DFT results

Task: estimate the PBEsol result for Cu2AsBr (P3m1) (-3% uniaxial strain along [11-20]).
Answer: calculated energy band gap 0.00 eV

Task: estimate the PBEsol+D3(BJ) result for MgCd2ZnS4 (P3m1).
Answer: calculated energy band gap 1.51 eV